Calculated properties

optB88-vdW on rev-vdW-DF2 geometries predicts that an ordered monolayer of the amine C4H11N (R-NH2 → RNH2*, R = butyl) on clean Ta-terminated θ-TaN(0001) (3.84 × 10¹⁴ molecules/cm², 2 per cell) (remark: not checked against measurements; the uncoated surface has a lower, rebuilt form) has a reaction energy per molecule relative to the uncoated surface and gas-phase molecules (negative = favorable) of -1.50 eV.

rev-vdW-DF2 predicts that an ordered monolayer of the phosphonic acid C4H11O3P (R-PO(OH)2 → RPO3H* + H*, R = butyl, H* on a surface anion) on bare m-ZrO2(001) surface (3.73 × 10¹⁴ molecules/cm², 1 per cell) (remark: not checked against measurements; the surface may rebuild to a lower form) has a reaction energy per molecule relative to the uncoated surface and gas-phase molecules (negative = favorable) of -3.48 eV and an areal reaction energy ΔE/A (uncoated surface and gas as reference, ΔE < 0 favorable) of -13.0 eV/nm².

r2SCAN+rVV10 on rev-vdW-DF2 geometries predicts that an ordered monolayer of the thiol C11H24OS (R-SH → RS* + ½ H2, R = 11-hydroxyundecyl) on bare Ir(111) (5.24 molecules per nm², 1 per cell) (remark: not checked against measurements; a thicker slab probably binds a little more strongly) has a reaction energy per molecule relative to the uncoated surface and gas-phase molecules (negative = favorable) of -2.62 eV.

rev-vdW-DF2 gives an ordered monolayer of the carboxylic acid C7H6O2 (R-COOH → RCOO* + H*, R = phenyl, H* on a surface anion) on bare tetragonal SrTiO3(001), SrO-ended (3.3 × 10¹⁴ molecules/cm², 1 per cell) (remark: not checked against measurements) a reaction energy per molecule relative to the uncoated surface and gas-phase molecules (negative = favorable) of -2.47 eV and an areal reaction energy ΔE/A (uncoated surface and gas as reference, ΔE < 0 favorable) of -8.1 eV/nm².

optB88-vdW on rev-vdW-DF2 geometries predicts that an ordered monolayer of the phosphonic acid C12H27O3P (R-PO(OH)2 → RPO3H* + ½ H2, R = dodecyl) on clean rhenium (0001) surface (4.36 × 10¹⁴ molecules/cm², 2 per cell) (remark: not checked against measurements) has a reaction energy per molecule relative to the uncoated surface and gas-phase molecules (negative = favorable) of -3.70 eV.

r2SCAN+rVV10 on rev-vdW-DF2 geometries predicts that an ordered monolayer of the carboxylic acid C9H18O2 (R-COOH → RCOO* + ½ H2, R = octyl) on clean copper (110) surface (4.46 × 10¹⁴ molecules/cm², 2 per cell) (remark: not checked against measurements; a thicker slab binds a little more weakly) has a reaction energy per molecule relative to the uncoated surface and gas-phase molecules (negative = favorable) of -2.02 eV.

r2SCAN+rVV10 on rev-vdW-DF2 geometries predicts that an ordered monolayer of the phosphonic acid C10H6F17O3P (R-PO(OH)2 → RPO3* + H2, R = 1H,1H,2H,2H-perfluorodecyl) on clean silver (111) surface (3.47 × 10¹⁴ molecules/cm², 1 per cell) (remark: not checked against measurements) has a reaction energy per molecule relative to the uncoated surface and gas-phase molecules (negative = favorable) of -1.02 eV and a substrate work function before coating of 4.51 eV.

r2SCAN+rVV10 on rev-vdW-DF2 geometries predicts that an ordered monolayer of the carboxylic acid C12H22O2 (R-COOH → RCOO* + ½ H2, R = undec-10-enyl) on bare Ru(0001) (5.29 molecules per nm², 1 per cell) (remark: not checked against measurements) has a reaction energy per molecule relative to the uncoated surface and gas-phase molecules (negative = favorable) of -2.23 eV and a substrate work function before coating of 5.16 eV.

r2SCAN+rVV10 on rev-vdW-DF2 geometries predicts that an ordered monolayer of the amine C8H19N (R-NH2 → RNH2*, R = octyl) on clean titanium (0001) surface (5.39 × 10¹⁴ molecules/cm², 2 per cell) (remark: not checked against measurements; r2SCAN+rVV10's magnetism here may be an artefact; without spin, though the layer may be magnetic) has a reaction energy per molecule relative to the uncoated surface and gas-phase molecules (negative = favorable) of -1.63 eV.

BEEF-vdW on rev-vdW-DF2 geometries predicts that an ordered monolayer of the alkyne C14H26 (Ge-H* + R-C≡CH → Ge-CH=CHR*, R = dodecyl) on Ge(111), with one H on each top Ge atom (4.81 molecules per nm², 2 per cell) (remark: not checked against measurements) has a reaction energy per molecule relative to the uncoated surface and gas-phase molecules (negative = favorable) of -2.49 eV.

BEEF-vdW on rev-vdW-DF2 geometries gives an ordered monolayer of the alkyne C14H26 (C-H* + R-C≡CH → C-CH=CHR*, R = dodecyl) on H-terminated diamond(111), with one H on each top C atom (4.56 × 10¹⁴ molecules/cm², 1 per cell) (remark: not checked against measurements) a reaction energy per molecule relative to the uncoated surface and gas-phase molecules (negative = favorable) of -1.66 eV.

BEEF-vdW on rev-vdW-DF2 geometries gives an ordered monolayer of the thiol C6H6S (R-SH → RS* + ½ H2, R = phenyl) on clean nickel (111) surface (3.21 × 10¹⁴ molecules/cm², 1 per cell) (remark: not checked against measurements; a ring has leant over, and binds through its carbons) a reaction energy per molecule relative to the uncoated surface and gas-phase molecules (negative = favorable) of -0.98 eV.

r2SCAN+rVV10 on rev-vdW-DF2 geometries predicts that an ordered monolayer of the phosphonic acid C11H25O4P (R-PO(OH)2 → RPO3H* + ½ H2, R = 11-hydroxyundecyl) on bare Ta(110) (3.72 molecules per nm², 2 per cell) (remark: not checked against measurements) has a reaction energy per molecule relative to the uncoated surface and gas-phase molecules (negative = favorable) of -4.24 eV and a substrate work function before coating of 5.00 eV.

optB88-vdW on rev-vdW-DF2 geometries gives an ordered monolayer of C6H6O (R-OH → RO* + H*, R = phenyl, H* on a surface anion) on bare (100) surface of MgO (4.55 × 10¹⁴ molecules/cm², 2 per cell) (remark: not checked against measurements; protons moved, so the layer isn't quite the equation's product) a reaction energy per molecule relative to the uncoated surface and gas-phase molecules (negative = favorable) of -1.23 eV.

BEEF-vdW on rev-vdW-DF2 geometries gives an ordered monolayer of the silanetriol C4H12O3Si (O-H* + R-Si(OH)3 → O-Si(OH)2R* + H2O, R = butyl) on 4H-SiC(0001), with one OH on each top Si atom (3.49 × 10¹⁴ molecules/cm², 2 per cell) (remark: not checked against measurements; on the hexagonally stacked one of this polytype's two terraces; the silanes aren't cross-linked) a reaction energy per molecule relative to the uncoated surface and gas-phase molecules (negative = favorable) of -0.24 eV.

BEEF-vdW on rev-vdW-DF2 geometries predicts that an ordered monolayer of the thiol C7H8S (R-SH → RS* + H*, R = benzyl, H* on a surface anion) on bare monoclinic HfO2(001) (3.79 molecules per nm², 2 per cell) (remark: not checked against measurements; the surface may rebuild to a lower form) has a reaction energy per molecule relative to the uncoated surface and gas-phase molecules (negative = favorable) of -1.14 eV.

r2SCAN+rVV10 on rev-vdW-DF2 geometries gives an ordered monolayer of the alkyne C10H18 (Si-H* + R-C≡CH → Si-CH=CHR*, R = octyl) on Si(110) with a full monolayer of atomic H in atop positions (3.19 × 10¹⁴ molecules/cm², 2 per cell) (remark: not checked against measurements) a reaction energy per molecule relative to the uncoated surface and gas-phase molecules (negative = favorable) of -2.70 eV.

BEEF-vdW on rev-vdW-DF2 geometries gives an ordered monolayer of the amine C10H6F17N (R-NH2 → RNH2*, R = 1H,1H,2H,2H-perfluorodecyl) on clean gold (111) surface (2.29 × 10¹⁴ molecules/cm², 1 per cell) (remark: not checked against measurements; without the herringbone reconstruction) a reaction energy per molecule relative to the uncoated surface and gas-phase molecules (negative = favorable) of -1.16 eV and a substrate work function before coating of 5.37 eV.

rev-vdW-DF2 predicts that an ordered monolayer of the phosphonic acid C7H9O3P (R-PO(OH)2 → RPO3H* + H*, R = benzyl, H* on a surface anion) on clean (101) facet of anatase-phase TiO2 (2.58 × 10¹⁴ molecules/cm², 1 per cell) (remark: not checked against measurements; protons moved, so the layer isn't quite the equation's product) has a reaction energy per molecule relative to the uncoated surface and gas-phase molecules (negative = favorable) of -2.58 eV and an areal reaction energy ΔE/A (uncoated surface and gas as reference, ΔE < 0 favorable) of -6.7 eV/nm².

optB88-vdW on rev-vdW-DF2 geometries gives an ordered monolayer of the sulfonic acid C12H26O3S (R-SO3H → RSO3* + H*, R = dodecyl, H* on a surface anion) on adsorbate-free hexagonal-phase La2O3(0001) (2.99 × 10¹⁴ molecules/cm², 2 per cell) (remark: not checked against measurements; includes a rearrangement of the surface) a reaction energy per molecule relative to the uncoated surface and gas-phase molecules (negative = favorable) of -3.99 eV.

BEEF-vdW on rev-vdW-DF2 geometries gives an ordered monolayer of the thiol C10H5F17S (R-SH → RS* + H*, R = 1H,1H,2H,2H-perfluorodecyl, H* on a surface anion) on bare (10-10) surface of GaN (2.03 × 10¹⁴ molecules/cm², 1 per cell) (remark: not checked against measurements) a reaction energy per molecule relative to the uncoated surface and gas-phase molecules (negative = favorable) of -3.25 eV.

rev-vdW-DF2 gives an ordered monolayer of the silanetriol C12H28O3Si (O-H* + R-Si(OH)3 → O-Si(OH)2R* + H2O, R = dodecyl) on hydroxylated rutile SnO2(110), with 4.7 terminal OH and 4.7 bridging OH per nm² (4.66 × 10¹⁴ molecules/cm², 2 per cell) (remark: not checked against measurements; sensitive to the slab's thickness; the silanes aren't cross-linked; includes a rearrangement of the surface) a reaction energy per molecule relative to the uncoated surface and gas-phase molecules (negative = favorable) of -1.13 eV and an areal reaction energy ΔE/A (uncoated surface and gas as reference, ΔE < 0 favorable) of -5.3 eV/nm².

rev-vdW-DF2 predicts that an ordered monolayer of the thiol C11H22S (R-SH → RS* + ½ H2, R = undec-10-enyl) on clean cobalt (0001) surface (3.81 × 10¹⁴ molecules/cm², 1 per cell) (remark: not checked against measurements) has a reaction energy per molecule relative to the uncoated surface and gas-phase molecules (negative = favorable) of -2.55 eV, an areal reaction energy ΔE/A (uncoated surface and gas as reference, ΔE < 0 favorable) of -9.7 eV/nm² and a substrate work function before coating of 5.22 eV.

rev-vdW-DF2 predicts that an ordered monolayer of the thiol C11H24OS (R-SH → RS* + ½ H2, R = 11-hydroxyundecyl) on clean platinum (111) surface (4.28 × 10¹⁴ molecules/cm², 2 per cell) (remark: not checked against measurements) has a reaction energy per molecule relative to the uncoated surface and gas-phase molecules (negative = favorable) of -2.52 eV, an areal reaction energy ΔE/A (uncoated surface and gas as reference, ΔE < 0 favorable) of -10.8 eV/nm² and a substrate work function before coating of 5.99 eV.